TiWNbC$_{3}$ in P3m1, #156 by MACE-MPA-0 (machine-learned potential) => lowest optical phonon at the zone centre (negative if imaginary) 65.38 cm⁻¹
Cu$_{2}$Cd$_{3}$Sn in Cmmm, #65 by GGA-PBEsol => lowest optical phonon at the zone centre (negative if imaginary) 32.45 cm⁻¹
Pt$_{5}$Al in P4/mmm, #123 by PET-OMat-S (machine-learned potential) => lowest optical phonon at the zone centre (negative if imaginary) 50.60 cm⁻¹
Ge5STe4 in Imm2 by MACE-MPA-0 (machine-learned potential) => lowest optical phonon at the zone centre (negative if imaginary) -53.21 cm⁻¹
Sr2UMnO6 in Fm-3m by GGA-PBEsol => lowest optical phonon at the zone centre (negative if imaginary) -413.9 cm⁻¹
alpha-niobium(IV) oxide, biaxially strained by +0.5% in the (001) plane by HSE06 => lowest optical phonon at the zone centre (negative if imaginary) 76.50 cm⁻¹
InAl$_{2}$P$_{2}$Sb in Imm2, #44 by PET-OMAD-S (machine-learned potential) => lowest optical phonon at the zone centre (negative if imaginary) 56.57 cm⁻¹
Ni$_{3}$Ag in Pmm2, #25 by SevenNet-l3i5 (machine-learned potential) => lowest optical phonon at the zone centre (negative if imaginary) 89.85 cm⁻¹
GdGaO$_{3}$ (gadolinium orthogallate) in Pm-3m, #221 by MACE-MPA-0 (machine-learned potential) => lowest optical phonon at the zone centre (negative if imaginary) -115.9 cm⁻¹
TaRuCo2 in P4/mmm by GGA-PBEsol => lowest optical phonon at the zone centre (negative if imaginary) 141.2 cm⁻¹
Fe2PdNi6 in C2/m by SevenNet-0 (machine-learned potential) => lowest optical phonon at the zone centre (negative if imaginary) 88.85 cm⁻¹
Mg$_{2}$GePbP$_{4}$ in I-4, #82 by SevenNet-0 (machine-learned potential) => lowest optical phonon at the zone centre (negative if imaginary) 77.39 cm⁻¹